First-principles data

amorphous Ge10Se76S14 / r2SCAN+rVV10 (remark: a learned potential made the glass) / c_v (harmonic, 500 K): 0.340 J/(g K) / c_v (harmonic, 600 K): 0.342 J/(g K)
amorphous Ta56Ti44 oxide / r2SCAN+rVV10 (remark: a learned potential made the glass) / ε_∞: 4.79 / total static dielectric constant: 23.8
amorphous N40O20Si40, tin substituting for silicon, site-averaged, E_F at VBM, referenced to α-Sn (grey) and elemental Si / r2SCAN (remark: the same calculation in HSE06 failed its lab check in oxides; a learned potential made the glass) / formation energy E^f[X^q] at q = +1: 3.88 eV / formation energy E^f[X^q] at q = 0: 3.80 eV / formation energy E^f[X^q] at q = -1: 6.33 eV / formation energy E^f[X^q] at q = -2: 8.71 eV
amorphous SiO2-GeO2-TiO2-B2O3 (molar ratio 56.2:22.9:16.7:4.2) / r2SCAN+rVV10 (remark: a learned potential made the glass; the cells have voids) / longitudinal elastic wave speed: 4.91 km s⁻¹ / shear wave velocity: 2.87 km s⁻¹